crystal  space group  system  functional  remark  substitution energy [eV]
Sc2S2Se  Immm  Y substituting for Sc, 1 in 18  DFT (PBEsol)  -  -0.27
ferroelectric orthorhombic hafnia  -  Hf-site Ca, site fraction 1/8  DFT (PBEsol)  -  6.24
ordered In₀.₁₂₅Al₀.₈₇₅P₀.₂₅As₀.₇₅  Pm  Al-site Ga (site 6 of 7), site fraction 1/14  DFT (PBEsol)  -  0.27
tristrontium silicate (Sr₃SiO₅)  P4/ncc  Sr-site Ag (6-fold site), site fraction 1/12  r2SCAN meta-GGA  -  6.53
B2 iron monoaluminide  -  Fe-site Ta, site fraction 1/16  PET-OMat-S (machine-learned potential)  -  1.14
ordered Ga₀.₅Al₀.₅P₀.₁₂₅As₀.₈₇₅  R3  Al-site In (site 2 of 2), site fraction 1/8  r²SCAN+D3(BJ)  -  0.44
Y3Sc4N7  R-3m  Ti substituting for Y (site 1 of 2), 1 in 9  DFT (PBEsol)  doubtful: it relaxed to a cell whose proportions differ from the given one's by over 8%  -0.20
Cd7S2Se3Te2  Cm  I substituting for Te (site 1 of 2), 1 in 6  r2SCAN meta-GGA  -  0.54
K3WO3F3  R3  Rb substituting for K (site 2 of 3), 1 in 12  r²SCAN+D3(BJ)-ATM  -  0.25
ordered Mg₀.₂₅Zn₀.₇₅S₀.₈₇₅Se₀.₁₂₅  Pm  S-site P (site 1 of 7), site fraction 1/14  DFT (PBEsol)  -  2.41
Ca3Al2O6  I4/mmm  P substituting for O (next to 1 Al), 1 in 30  r2SCAN meta-GGA  -  7.60
manganese (Mn)  I4̄3m  Zn substitutional (site 3 of 4), site fraction 1/29  PET-OMat-S (machine-learned potential)  -  1.16